Relaxed structures from a DFT study of these cases:
- an O vacancy with 2 N in place of 2 O beside it near the interface of orthorhombic Hf0.5Zr0.5O2(100) on amorphous SiO2
- an O vacancy near the interface of orthorhombic Hf0.5Zr0.5O2(100) on amorphous SiO2

They can include metastable forms and reference structures, such as a clean host or a free molecule. Learned potentials proposed many of the starting structures, and made any amorphous part.

A periodic cell (Hf25N2O171Si37Zr25, charge +2), relaxed in r2SCAN:
260
Lattice="11.3069 0 0 0.0483 11.343 0 0 0 25.8547" pbc="T T T"
O 11.15 10.262 0.014
O 6.69 1.056 0.144
O 2.837 5.989 0.171
O 4.908 7.635 0.231
O 9.266 1.862 0.273
O 0.288 6.75 0.324
O 7.224 8.819 0.255
O 4.839 4.09 0.392
O 2.407 10.896 0.366
Zr 2.399 1.818 0.927
Zr 9.077 4.099 0.914
Hf 1.052 4.934 0.881
Hf 3.519 9.273 1.031
Zr 11.261 8.594 1.162
Zr 6.795 10.681 1.245
Hf 5.886 2.757 1.338
Zr 4.614 5.815 1.275
Hf 10.437 0.592 1.406
Hf 8.2 7.385 1.389
O 8.763 10.715 1.731
O 4.226 1.577 1.774
O 10.882 3.673 1.805
O 6.561 6.182 1.852
O 1.825 8.429 1.875
O 0.905 1.08 2.445
O 7.661 3.311 2.414
O 2.002 3.406 2.423
O 5.304 10.079 2.409
O 9.886 7.915 2.549
O 8.866 5.597 2.58
O 6.464 1.012 2.73
O 3.205 5.584 2.674
O 4.127 7.924 2.671
O 11.012 10.22 2.67
O 0.681 6.112 2.948
O 5.265 4.008 3.001
O 7.459 8.642 2.984
O 2.985 10.719 3.027
O 9.759 1.602 3.096
Zr 4.574 0.498 3.599
Zr 0.235 2.843 3.582
Zr 7.029 5.107 3.625
Zr 2.38 7.314 3.597
Zr 9.235 9.69 3.691
Hf 7.925 1.804 3.986
Hf 3.4 4.069 3.998
Hf 10.277 6.295 3.989
Hf 5.617 8.583 3.955
Hf 1.23 10.874 3.957
O 3.461 1.975 4.456
O 10.299 4.23 4.501
O 5.799 6.521 4.48
O 1.22 8.787 4.506
O 8.062 11.092 4.522
O 0.482 1.273 5.02
O 5.033 10.331 5.044
O 7.273 3.549 5.052
O 2.724 5.807 5.127
O 9.542 8.089 5.056
O 1.645 3.552 5.227
O 8.435 5.83 5.234
O 6.148 1.29 5.322
O 3.934 8.069 5.304
O 10.68 10.376 5.257
O 9.136 2.011 5.75
O 4.665 4.252 5.709
O 0.143 6.517 5.726
O 6.931 8.81 5.699
O 2.444 11.07 5.715
Zr 11.339 8.629 6.246
Zr 2.279 1.788 6.253
Zr 9.088 4.08 6.259
Zr 4.565 6.324 6.264
Zr 6.836 10.884 6.272
Hf 10.326 0.617 6.574
Hf 5.86 2.876 6.625
Hf 1.335 5.137 6.623
Hf 8.1 7.433 6.585
Hf 3.629 9.68 6.611
O 6.41 6.249 7.148
O 1.897 8.547 7.132
O 4.111 1.781 7.19
O 10.917 3.982 7.152
O 8.655 10.821 7.165
O 0.775 1.142 7.595
O 7.62 3.438 7.726
O 3.115 5.652 7.69
O 9.853 7.964 7.658
O 5.383 10.242 7.696
O 11.006 10.208 7.831
O 1.95 3.396 7.93
O 8.78 5.696 7.877
O 6.492 1.186 7.964
O 4.241 7.996 7.963
O 3.02 10.858 8.338
O 9.731 1.746 8.416
O 5.254 3.997 8.4
O 0.718 6.294 8.362
O 7.474 8.564 8.381
Zr 2.418 7.459 8.843
Zr 4.708 0.651 8.918
Zr 0.111 2.912 8.908
Zr 6.984 5.202 8.89
Zr 9.193 9.745 8.91
Hf 1.154 10.916 9.105
Hf 3.433 4.042 9.232
Hf 10.167 6.479 9.211
Hf 7.914 1.904 9.337
Hf 5.688 8.73 9.317
O 1.264 8.845 9.712
O 10.335 4.412 9.844
O 5.752 6.623 9.766
O 3.523 2.027 9.923
O 8.111 11.228 9.891
O 0.573 1.308 10.135
O 2.751 5.828 10.248
O 9.541 8.162 10.263
O 5.026 10.479 10.325
O 7.326 3.703 10.432
O 10.683 10.452 10.409
O 8.367 5.99 10.478
O 6.165 1.48 10.644
O 1.622 3.615 10.626
O 3.933 8.185 10.73
O 2.253 11.053 10.938
O 4.668 4.272 11.021
O 9.227 2.232 11.128
O 0.079 6.561 11.084
O 6.916 8.927 11.081
Zr 4.538 6.292 11.354
Zr 2.199 1.657 11.458
Zr 9.098 4.291 11.496
Zr 0.151 8.681 11.488
Zr 6.766 10.989 11.687
Hf 10.123 0.496 11.766
Hf 1.384 5.279 11.757
Hf 8.144 7.562 11.959
Hf 3.456 9.813 11.958
Hf 6.011 3.022 12.103
O 6.172 6.316 12.489
O 8.474 11.22 12.536
O 0.381 1.677 12.638
N 1.716 8.799 12.602
O 10.997 4.241 12.651
O 3.439 0.828 12.905
O 2.927 6.138 12.914
O 9.772 8.362 12.854
O 8.81 5.799 13.015
O 6.058 1.241 13.144
O 5.175 10.317 13.126
O 7.667 3.675 13.245
O 10.895 10.542 13.159
O 1.958 3.576 13.345
Si 0.375 3.034 13.491
O 4.568 3.379 13.476
N 2.524 9.226 13.703
Si 4.777 0.45 13.784
O 7.252 8.099 13.764
Si 6.22 6.934 14.043
Si 10.217 9.385 14.066
Si 8.103 4.954 14.235
Si 3.292 3.586 14.402
Si 3.285 6.452 14.526
O 4.709 7.227 14.515
O 0.107 8.618 14.83
O 11.127 2.775 14.925
O 6.803 5.677 14.886
Si 1.687 8.742 15.125
O 3.343 4.984 15.177
O 9.091 9.64 15.187
O 4.657 0.63 15.393
O 2.866 2.427 15.438
O 2.19 7.218 15.389
O 9.137 4.851 15.459
O 0.375 0.335 15.963
Si 11.084 1.803 16.227
Si 4.063 1.82 16.368
O 5.073 3.096 16.504
O 9.533 7.336 16.461
O 1.799 9.586 16.507
O 9.523 1.619 16.577
Si 9.215 8.929 16.659
Si 9.534 5.752 16.785
Si 0.583 10.5 17.092
O 7.496 3.073 17.298
O 10.927 5.089 17.275
O 10.499 9.673 17.348
O 0.565 2.626 17.368
O 7.808 9.117 17.47
Si 6.028 3.546 17.744
O 3.601 1.401 17.857
Si 8.696 2.168 17.855
O 8.568 5.517 18.029
Si 11.122 3.779 18.23
O 6.051 5.119 18.161
O 0.963 11.249 18.471
O 8.07 0.92 18.652
O 9.727 3.084 18.721
Si 7.089 8.879 18.934
O 5.543 2.677 19.015
Si 7.319 5.77 18.992
O 5.472 9.009 19.189
Si 4.214 1.814 19.332
O 7.334 7.338 19.314
O 0.714 4.184 19.477
O 1.26 6.821 19.7
O 7.797 9.944 19.926
Si 0.346 10.886 19.93
Si 8.474 0.043 19.95
O 0.533 9.302 20.043
O 10.103 11.23 19.97
O 4.643 0.473 20.096
O 3.283 2.644 20.382
O 7.484 5.009 20.401
Si 1.179 5.374 20.432
O 3.069 8.675 20.378
Si 1.536 8.174 20.557
Si 4.673 8.743 20.6
O 2.66 5.094 20.983
O 1.009 0.367 21.106
O 8.066 0.877 21.249
O 5.105 4.302 21.186
O 5.167 7.392 21.349
Si 3.59 3.874 21.432
Si 4.678 0.119 21.683
Si 6.602 4.575 21.684
O 0.176 5.477 21.702
O 5.046 9.891 21.686
O 1.077 7.905 22.095
O 7.248 3.225 22.266
O 3.272 0.395 22.378
Si 7.262 1.625 22.395
Si 1.694 0.612 22.533
O 5.768 1.018 22.465
O 6.497 5.729 22.824
Si 0.435 6.604 22.838
Si 5.451 6.969 22.888
O 3.407 3.62 23.029
O 1.395 2.096 23.117
O 4.077 6.629 23.667
O 10.376 6.78 23.677
O 6.15 8.174 23.747
O 1.215 10.894 23.655
O 8.069 1.343 23.778
O 1.581 6.179 23.885
Si 2.503 2.81 24.1
Si 2.807 6.913 24.66
O 3.288 1.697 24.96
O 2.631 8.446 25.156
Si 5.849 8.65 25.239
Si 1.109 11.085 25.237
Si 7.894 1.88 25.26
Si 10.149 6.432 25.254
O 1.849 3.557 25.449
O 10.642 4.772 25.483
O 7.405 3.386 25.62
O 5.176 10.08 25.621
O 0.563 1.211 25.767
O 8.605 5.887 25.812
O 9.645 7.979 25.849

A periodic cell (Hf25N2O171Si37Zr25, charge +3, net moment 1 μB), relaxed in r2SCAN:
260
Lattice="11.3069 0 0 0.0483 11.343 0 0 0 25.8547" pbc="T T T"
O 11.149 10.264 0.011
O 6.693 1.054 0.135
O 2.832 5.99 0.154
O 4.904 7.638 0.217
O 9.267 1.857 0.266
O 0.283 6.745 0.316
O 7.221 8.816 0.252
O 4.834 4.08 0.39
O 2.408 10.896 0.359
Zr 2.407 1.815 0.911
Zr 9.08 4.093 0.901
Hf 1.052 4.929 0.859
Hf 3.517 9.268 1.012
Zr 11.262 8.591 1.148
Zr 4.614 5.815 1.25
Zr 6.797 10.68 1.232
Hf 5.892 2.751 1.328
Hf 10.441 0.588 1.396
Hf 8.201 7.382 1.38
O 8.766 10.708 1.731
O 4.232 1.57 1.77
O 10.886 3.673 1.799
O 6.559 6.177 1.846
O 1.825 8.428 1.873
O 0.909 1.077 2.442
O 7.668 3.309 2.408
O 2.01 3.403 2.416
O 5.315 10.08 2.41
O 9.891 7.912 2.542
O 8.868 5.594 2.577
O 6.474 1.01 2.724
O 3.218 5.584 2.663
O 4.133 7.926 2.664
O 11.019 10.215 2.667
O 0.688 6.11 2.946
O 5.273 3.993 3.003
O 7.464 8.631 2.988
O 2.992 10.717 3.03
O 9.766 1.599 3.092
Zr 4.582 0.495 3.586
Zr 0.244 2.838 3.565
Zr 7.03 5.102 3.61
Zr 2.384 7.311 3.579
Zr 9.238 9.686 3.676
Hf 5.62 8.58 3.945
Hf 1.235 10.871 3.948
Hf 7.933 1.802 3.974
Hf 3.406 4.064 3.979
Hf 10.282 6.291 3.975
O 3.467 1.969 4.458
O 10.308 4.226 4.501
O 5.803 6.517 4.48
O 1.231 8.784 4.511
O 8.069 11.089 4.524
O 0.49 1.27 5.02
O 7.283 3.545 5.049
O 5.04 10.328 5.047
O 2.734 5.802 5.115
O 9.55 8.084 5.05
O 1.649 3.55 5.217
O 8.44 5.826 5.23
O 6.15 1.288 5.315
O 3.936 8.067 5.304
O 10.681 10.373 5.255
O 9.144 2.006 5.749
O 4.669 4.245 5.707
O 0.149 6.514 5.724
O 6.938 8.806 5.705
O 2.447 11.063 5.723
Zr 2.289 1.786 6.236
Zr 9.101 4.075 6.243
Zr 4.572 6.317 6.247
Zr 0.04 8.624 6.229
Zr 6.841 10.881 6.254
Hf 10.339 0.616 6.561
Hf 5.87 2.875 6.608
Hf 1.346 5.131 6.604
Hf 8.11 7.424 6.567
Hf 3.639 9.674 6.604
O 6.418 6.247 7.147
O 4.12 1.775 7.2
O 10.925 3.982 7.161
O 1.895 8.558 7.153
O 8.659 10.823 7.175
O 0.786 1.135 7.594
O 7.627 3.439 7.72
O 3.119 5.65 7.681
O 9.857 7.962 7.656
O 5.397 10.236 7.705
O 11.013 10.2 7.831
O 1.964 3.384 7.912
O 8.799 5.69 7.875
O 6.511 1.177 7.959
O 4.245 7.992 7.964
O 9.742 1.754 8.416
O 5.267 3.991 8.396
O 0.727 6.292 8.361
O 7.487 8.555 8.395
O 3.038 10.846 8.353
Zr 2.421 7.451 8.835
Zr 4.724 0.651 8.904
Zr 0.127 2.906 8.895
Zr 6.991 5.205 8.871
Zr 9.191 9.741 8.881
Hf 1.171 10.906 9.084
Hf 3.444 4.025 9.209
Hf 10.185 6.476 9.197
Hf 7.92 1.915 9.317
Hf 5.688 8.725 9.307
O 5.749 6.619 9.765
O 1.266 8.832 9.759
O 3.533 2.002 9.937
O 10.399 4.441 9.884
O 8.169 11.244 9.932
O 0.577 1.284 10.129
O 2.759 5.803 10.226
O 9.597 8.164 10.272
O 5.029 10.48 10.345
O 7.334 3.706 10.423
O 10.685 10.438 10.395
O 8.387 5.994 10.46
O 6.189 1.473 10.635
O 1.625 3.573 10.586
O 3.943 8.185 10.735
O 4.666 4.26 11.014
O 2.231 11.023 10.955
O 9.236 2.24 11.114
O 0.155 6.64 11.118
O 6.94 8.941 11.069
Zr 4.529 6.277 11.34
Zr 2.197 1.644 11.453
Zr 9.093 4.293 11.492
Zr 0.085 8.752 11.471
Hf 10.097 0.505 11.725
Hf 1.352 5.227 11.706
Zr 6.805 10.995 11.687
Hf 8.119 7.537 11.938
Hf 3.521 9.857 11.926
Hf 6.013 3.017 12.088
O 6.204 6.285 12.434
O 0.349 1.628 12.639
O 10.999 4.213 12.636
N 1.845 8.774 12.622
O 8.509 11.209 12.583
O 9.746 8.316 12.839
O 3.466 0.78 12.881
O 2.842 6.105 12.872
O 8.806 5.78 13.009
O 10.951 10.408 13.039
O 6.077 1.233 13.132
O 5.213 10.3 13.136
O 7.666 3.659 13.232
O 1.964 3.492 13.294
Si 0.365 2.999 13.474
O 4.567 3.36 13.466
O 7.231 8.077 13.744
N 2.427 9.336 13.701
Si 4.806 0.439 13.785
Si 6.205 6.901 13.99
Si 10.192 9.349 14.035
Si 8.088 4.937 14.229
Si 3.279 3.54 14.379
O 4.66 7.195 14.359
Si 3.247 6.405 14.468
O 0.08 8.573 14.799
O 11.124 2.785 14.914
O 6.762 5.651 14.852
O 3.282 4.955 15.138
Si 1.631 8.748 15.159
O 9.081 9.649 15.15
O 2.226 7.259 15.334
O 4.672 0.626 15.388
O 2.86 2.39 15.423
O 9.109 4.854 15.459
O 0.345 0.34 15.942
Si 11.069 1.817 16.22
Si 4.063 1.812 16.368
O 9.499 7.347 16.436
O 5.051 3.104 16.493
O 1.737 9.59 16.524
O 9.507 1.637 16.556
Si 9.169 8.937 16.637
Si 9.513 5.762 16.78
Si 0.522 10.526 17.099
O 7.478 3.078 17.282
O 10.914 5.106 17.256
O 10.446 9.688 17.328
O 0.556 2.642 17.35
O 7.758 9.126 17.431
Si 6.013 3.553 17.735
Si 8.683 2.181 17.841
O 3.601 1.388 17.853
O 8.554 5.526 18.024
O 6.037 5.126 18.146
Si 11.111 3.796 18.216
O 0.895 11.29 18.463
O 8.075 0.923 18.632
O 9.716 3.099 18.701
Si 7.054 8.888 18.909
O 5.533 2.682 19.002
Si 7.301 5.779 18.984
O 5.439 9.013 19.17
Si 4.209 1.814 19.331
O 7.314 7.35 19.288
O 0.706 4.196 19.459
O 1.255 6.827 19.688
Si 8.447 0.047 19.941
O 7.767 9.952 19.893
Si 0.317 10.893 19.935
O 0.533 9.311 20.002
O 10.073 11.213 20.005
O 4.648 0.48 20.097
O 3.272 2.646 20.371
O 7.47 5.02 20.392
Si 1.17 5.382 20.421
O 3.056 8.684 20.383
Si 1.523 8.183 20.544
Si 4.66 8.749 20.593
O 2.647 5.097 20.977
O 0.996 0.368 21.101
O 8.019 0.887 21.226
O 5.094 4.309 21.168
O 5.162 7.396 21.335
Si 3.582 3.878 21.419
Si 4.674 0.12 21.684
Si 6.589 4.582 21.676
O 0.163 5.485 21.688
O 5.046 9.893 21.678
O 1.045 7.921 22.078
O 7.231 3.232 22.262
O 3.261 0.386 22.368
Si 7.242 1.633 22.391
Si 1.686 0.609 22.526
O 5.75 1.023 22.482
O 6.483 5.732 22.818
Si 0.418 6.613 22.821
Si 5.444 6.977 22.874
O 3.405 3.622 23.018
O 1.391 2.094 23.112
O 1.208 10.891 23.649
O 4.068 6.643 23.654
O 10.362 6.78 23.668
O 6.149 8.178 23.735
O 8.069 1.348 23.764
O 1.567 6.193 23.868
Si 2.504 2.808 24.086
Si 2.796 6.918 24.643
O 3.292 1.697 24.949
Si 7.896 1.878 25.247
Si 10.145 6.43 25.243
O 2.619 8.448 25.154
Si 5.85 8.651 25.228
Si 1.109 11.084 25.229
O 1.851 3.554 25.437
O 10.64 4.767 25.471
O 7.406 3.383 25.616
O 5.177 10.08 25.617
O 0.566 1.21 25.765
O 8.604 5.884 25.809
O 9.643 7.978 25.843

A periodic cell (Hf25N2O171Si37Zr25, charge +1, net moment 1 μB), relaxed in r2SCAN:
260
Lattice="11.3069 0 0 0.0483 11.343 0 0 0 25.8547" pbc="T T T"
O 9.657 7.989 0.012
O 6.705 1.063 0.148
O 2.851 5.989 0.18
O 4.926 7.637 0.24
O 9.28 1.876 0.281
O 0.302 6.758 0.336
O 7.24 8.825 0.263
O 4.852 4.097 0.399
O 2.417 10.898 0.351
Zr 2.405 1.818 0.927
Zr 9.088 4.111 0.933
Hf 1.067 4.937 0.89
Hf 3.537 9.293 1.051
Zr 11.278 8.606 1.172
Hf 5.898 2.766 1.35
Zr 4.631 5.821 1.292
Zr 6.814 10.688 1.255
Hf 10.454 0.596 1.405
Hf 8.215 7.397 1.409
O 8.784 10.721 1.729
O 4.238 1.583 1.767
O 10.893 3.687 1.814
O 6.576 6.193 1.872
O 1.842 8.438 1.88
O 0.92 1.086 2.436
O 7.676 3.319 2.424
O 2.013 3.414 2.414
O 5.316 10.085 2.409
O 8.878 5.607 2.598
O 9.904 7.925 2.559
O 6.478 1.018 2.732
O 3.218 5.589 2.681
O 4.145 7.926 2.675
O 11.029 10.23 2.677
O 5.28 4.019 3.005
O 0.694 6.119 2.954
O 7.474 8.664 2.987
O 2.999 10.726 3.013
O 9.775 1.609 3.091
Zr 4.59 0.508 3.609
Zr 0.249 2.848 3.593
Zr 7.044 5.115 3.649
Zr 2.399 7.322 3.611
Zr 9.257 9.696 3.71
Hf 7.943 1.813 3.998
Hf 3.413 4.075 4.011
Hf 10.297 6.3 4.007
Hf 5.633 8.591 3.966
Hf 1.25 10.88 3.968
O 3.475 1.984 4.452
O 10.318 4.237 4.517
O 5.823 6.535 4.5
O 1.24 8.798 4.518
O 8.084 11.104 4.53
O 0.499 1.276 5.015
O 5.054 10.338 5.043
O 7.289 3.554 5.065
O 2.738 5.81 5.125
O 9.555 8.094 5.056
O 1.655 3.558 5.221
O 6.153 1.303 5.31
O 8.45 5.831 5.257
O 3.923 8.079 5.288
O 10.7 10.378 5.282
O 9.156 2.016 5.745
O 4.683 4.257 5.71
O 0.172 6.534 5.727
O 6.947 8.817 5.7
O 2.481 11.08 5.701
Zr 2.285 1.795 6.268
Zr 9.106 4.082 6.291
Zr 4.561 6.343 6.278
Zr 0.046 8.635 6.268
Zr 6.852 10.903 6.284
Hf 10.33 0.623 6.612
Hf 5.868 2.882 6.638
Hf 1.349 5.136 6.641
Hf 8.108 7.441 6.603
Hf 3.649 9.69 6.618
O 4.128 1.796 7.207
O 10.925 4.009 7.186
O 6.406 6.273 7.199
O 1.899 8.608 7.19
O 8.665 10.818 7.19
O 0.797 1.118 7.585
O 9.865 7.966 7.636
O 7.618 3.463 7.748
O 3.117 5.655 7.671
O 5.402 10.238 7.696
O 6.537 1.166 7.922
O 1.951 3.379 7.896
O 8.796 5.701 7.897
O 4.294 7.95 7.899
O 11.004 10.202 7.888
O 3.046 10.827 8.332
O 9.727 1.788 8.376
O 5.264 4.018 8.418
O 0.739 6.324 8.356
O 7.487 8.574 8.38
Zr 4.745 0.648 8.943
Zr 0.137 2.863 8.923
Zr 6.972 5.235 8.919
Zr 2.462 7.457 8.857
Zr 9.21 9.738 8.943
Hf 10.213 6.495 9.211
Hf 1.215 10.825 9.154
Hf 3.436 3.961 9.257
Hf 5.681 8.729 9.318
Hf 7.887 1.956 9.353
O 3.485 1.934 9.923
O 10.516 4.495 9.939
O 1.234 8.776 9.853
O 5.891 6.685 10.015
O 8.319 11.321 10.02
O 0.559 1.201 10.096
O 2.723 5.766 10.18
O 9.563 8.147 10.207
O 5.013 10.449 10.33
O 8.418 5.966 10.426
O 6.161 1.443 10.505
O 1.599 3.475 10.535
O 7.282 3.741 10.48
O 3.81 8.179 10.476
O 10.708 10.369 10.506
O 9.267 2.29 11.013
O 4.53 4.182 11.033
O 6.963 9.071 11.012
O 2.303 10.927 10.963
O 0.111 6.716 11.205
Zr 4.364 6.318 11.436
Zr 2.142 1.539 11.473
Zr 9.084 4.295 11.489
Hf 1.219 5.147 11.616
Zr 0.158 8.779 11.645
Hf 9.929 0.48 11.706
Zr 6.691 11.114 11.674
Hf 8.023 7.531 11.788
Hf 3.558 9.58 12.055
Hf 5.901 3.357 12.305
O 0.214 1.59 12.587
O 10.922 4.181 12.639
O 8.286 0.037 12.66
O 5.83 5.496 12.747
O 9.461 8.536 12.669
O 2.63 5.889 12.763
O 8.837 5.864 12.95
O 3.272 0.857 13.031
O 5.915 1.403 13.039
N 4.023 7.712 13.04
N 1.781 9.118 12.971
O 1.88 3.354 13.234
O 5.115 10.452 13.157
O 10.73 10.535 13.181
O 7.884 3.656 13.308
Si 0.289 2.941 13.439
O 6.827 7.729 13.393
O 4.445 3.376 13.66
Si 4.688 0.614 13.781
Si 9.929 9.382 13.982
Si 6.084 6.489 14.091
Si 8.345 4.967 14.24
Si 3.289 6.567 14.303
Si 3.064 3.646 14.419
O 11.107 8.402 14.537
Si 1.398 8.751 14.619
O 11.069 2.847 14.903
O 2.892 5.089 15.024
O 7.089 5.613 15.003
O 4.798 6.651 15.023
O 2.186 7.441 15.073
O 8.846 9.569 15.145
O 4.642 0.808 15.396
O 9.436 4.952 15.428
O 2.722 2.517 15.533
O 0.262 0.494 15.915
O 1.566 9.716 15.936
Si 10.983 1.936 16.23
Si 3.984 1.955 16.382
O 9.537 7.404 16.545
O 9.425 1.757 16.59
O 4.95 3.259 16.561
Si 9.135 8.968 16.647
Si 9.58 5.819 16.819
Si 0.54 10.551 16.87
O 10.441 9.774 17.184
O 7.405 3.153 17.321
O 0.467 2.705 17.401
O 10.927 5.216 17.481
O 7.768 9.181 17.5
Si 5.945 3.652 17.776
O 3.574 1.461 17.871
Si 8.613 2.271 17.888
O 8.473 5.538 17.933
O 5.981 5.21 18.237
Si 11.071 3.835 18.325
O 1.068 11.093 18.311
O 8.024 1.006 18.695
O 9.646 3.171 18.775
O 5.511 2.738 19.038
Si 7.309 5.824 18.987
Si 7.107 8.922 18.978
O 5.492 9.023 19.233
Si 4.203 1.842 19.336
O 7.401 7.386 19.352
O 0.7 4.131 19.579
O 1.258 6.792 19.722
Si 0.413 10.857 19.791
O 10.18 11.291 19.776
Si 8.545 0.094 19.925
O 7.845 10 19.942
O 0.512 9.273 19.996
O 4.646 0.483 20.068
O 3.284 2.645 20.42
O 7.499 5.041 20.388
O 3.061 8.668 20.382
Si 1.19 5.357 20.477
Si 1.524 8.165 20.547
Si 4.665 8.742 20.62
O 1.079 0.312 21.009
O 2.682 5.103 21.008
O 5.125 4.299 21.225
O 8.24 0.882 21.287
O 5.166 7.393 21.369
Si 3.607 3.877 21.458
Si 4.704 0.135 21.654
Si 6.635 4.584 21.675
O 0.193 5.481 21.749
O 5.031 9.899 21.695
O 1.057 7.931 22.089
O 7.308 3.229 22.224
O 3.306 0.435 22.363
O 5.848 1.01 22.386
Si 7.34 1.629 22.371
Si 1.714 0.606 22.468
O 6.533 5.735 22.821
Si 0.444 6.632 22.859
Si 5.473 6.963 22.903
O 1.395 2.09 23.059
O 3.405 3.625 23.051
O 1.234 10.909 23.619
O 4.106 6.613 23.688
O 10.385 6.804 23.697
O 8.088 1.365 23.788
O 6.166 8.175 23.757
O 1.601 6.218 23.891
Si 2.479 2.797 24.087
Si 2.836 6.921 24.677
O 3.264 1.683 24.944
O 2.664 8.455 25.163
Si 1.126 11.09 25.209
Si 7.906 1.894 25.27
Si 10.161 6.444 25.273
Si 5.864 8.654 25.251
O 1.837 3.554 25.436
O 10.651 4.784 25.491
O 7.416 3.399 25.63
O 5.194 10.086 25.626
O 0.57 1.21 25.75
O 8.616 5.898 25.829
O 11.175 10.258 25.851
